DFT results

Within PET-MAD corrected by r2SCAN+rVV10, by classical dynamics, Na3TaSe4 (sodium tantalum selenide) (space group I-43m) (element: Na, temperature: 600, vacancies: 2) (remark: from a line fitted to a curved Arrhenius plot) is found to have an Arrhenius barrier E_act for Na diffusion at a vacancy fraction of 2% on Na sites, by MD with a DFT-corrected force field of 0.13 eV.